Calculated properties

Crystal & Space group & System & Method & Calculated Eg^dir [eV] \\
\hline
C2H6N10S2 & P-1 & +1% biaxial strain in the (001) plane, other dimensions held & PBE0-1/3 & 4.822 \\